DFT results

rVV10 run on Hf₂SnSe₄Te₂ (P3m1), hafnium-site zirconium (next to 3 Se and 3 Te), sublattice concentration 1/8 finished: density of states within about 0.4 eV of the Fermi level = 0.288 states/eV per atom
DFT-PBEsol run on YbSn₃, thin (111)-oriented layer, approximately 11 Å thick, with In on the outermost Sn sites (remark: doubtful) finished: density of states within about 0.2 eV of the Fermi level = 0.591 states/eV per atom
r2SCAN+D4 run on Rb₃OI (Pm3̄m), iodine-site bromine, sublattice concentration 1/7 finished: substitution energy = -0.27 eV
WC run on Ga₆P₂As₃Sb (Pmm2), gallium-site cadmium (site 1 of 4), sublattice concentration 1/12 (remark: doubtful: it includes the strain energy of another functional's geometry) finished: substitution energy = 0.98 eV
SevenNet-l3i5 (machine-learned potential) run on La6BiO12 (R-3), F substituting for O (next to 1 Bi), 1 in 24 finished: substitution energy = -2.81 eV
DFT-PBEsol run on Au₄In (100) surface (I4/m), 6.6 Å thick film finished: surface energy = 1.01 J/m2
DFT-r2SCAN run on Au₂Cu₃ (R3̄m), neutral copper vacancy, Cu-rich environment, 35 atoms per supercell finished: defect formation energy = 0.45 eV
HSE12 run on Zr2PdAl2 (P4/mbm), (100) surface, 19.4 Å film finished: density of states within about 0.2 eV of the Fermi level = 0.205 states/eV per atom
DFT (LDA) run on WCuAl (P3112), (0001) surface, 6.4 Å film finished: work function = 4.63 eV
DFT-r2SCAN run on SrCu₂O₃ (Cmmm), copper-site silver, sublattice concentration 1/12 finished: density of states within about 0.4 eV of the Fermi level = 0.303 states/eV per atom
DFT-PBEsol run on AlB2-type chromium diboride (101̄1) surface, 5.8 Å thick film finished: density of states within about 0.2 eV of the Fermi level = 0.601 states/eV per atom, largest spin moment on one atom = 0.000 μB
DFT-r2SCAN run on Ba3CaRu2O9 (P63/mmc), Te substituting for Ru, 1 in 4 (remark: not the ground state; doubtful) finished: substitution energy = -0.70 eV
DFT-PBEsol run on AuSn₄Sb (C2/c) finished: volume = 25.6 Å³/atom
optB88-vdW run on HfZr₂PtTe₈ (P3m1), neutral zirconium vacancy (site 1 of 2), 36-atom cell, chemical potentials of the pure elements (remark: doubtful: it includes the strain energy of another functional's geometry) finished: defect formation energy = 4.34 eV
DFT-HSE06 run on Hf₂SnS₆, neutral hafnium vacancy in a sheet, calculated in a cell of 36 atoms finished: ionization energy = 7.11 eV
WC run on BaPtN (P4₂/mmc), platinum-site gold, sublattice concentration 1/8 finished: density of states within about 0.4 eV of the Fermi level = 0.343 states/eV per atom
DFT-r2SCAN run on Mn3FeBC3 (Pm) finished: volume = 8.7 Å³/atom
DFT-HSE06 run on SrMg₂As₂ (101̄1) surface (P3̄m1), 16.9 Å thick film finished: ionization energy = 4.14 eV
DFT (LDA) run on Rh₂In₅ (100) surface (C2/m), 13.2 Å thick film finished: density of states within about 0.2 eV of the Fermi level = 0.452 states/eV per atom
DFT (LDA) run on In2HfSe3 (P21/m), Zn substituting for In (6-fold site), 1 in 8 finished: substitution energy = 1.01 eV
vdW-DF-cx run on CoNi₂Au₆Ga₆ (R3) finished: calculated band gap = 0.00 eV
r2SCAN+D3(BJ)-ATM run on Cd₂HgSe₂Te (Cm) finished: energy of formation = -0.51 eV/atom
r2SCAN+SOC run on LaAu2ZnGa (I-4m2), (100) surface, 8.6 Å film finished: density of states within about 0.2 eV of the Fermi level = 0.646 states/eV per atom
optPBE-vdW run on Mn₂Rh₂CoIrSi₂ (P4̄m2) finished: net moment = 1.24 μB/atom